First-principles data

A Zn atom (with a share of the trapped electrons; neighbours O at 1.96, 2.09 and 2.34 Å; nearest metal Zn at 2.49 Å; 2.47 Å from the defect) at interstitial H (charge -1; as a hydroxyl; nearest metals Ga at 2.4 Å, Zn at 2.5 Å, Zn at 2.5 Å, Zn at 2.9 Å and Ga at 3.1 Å) in InGaZnO₄ (amorphous, low density, 5.53 g/cm³) was studied in r2SCAN meta-GGA (remark: a learned potential made the glass; it may ionize in a larger cell; metals trap two of the electrons, and in HSE06 such forms are almost never as stable as charge +1; includes a lasting rearrangement of the glass), where its sphere-projected s population difference for the same atom (defective minus defect-free) equals 0.11.